DFT results

r2SCAN+rVV10 gives ZnSe(110) (F-43m) deposited on C(110) (Fd-3m), lattice match 2 a shortest film–substrate distance of 2.00 Å.